Simulation summary

r²SCAN+rVV10 predicts that a C atom (in CF; bonded to F, and to O and Hf of the surface) of reacted CF2 (split into CF (on Hf and O) and F (on Hf)) on clean monoclinic HfO₂(1̄11) surface (surface coverage 0.76 nm⁻²) (remark: other products may be lower) has a bond distance R(C–F) of 1.33 angstrom, a d(C–O_surf) of 1.23 angstrom, a d(C–Hf_surf) of 2.30 angstrom and a Δz above the uppermost heavy atom of the adsorbate-free surface of 0.8 angstrom.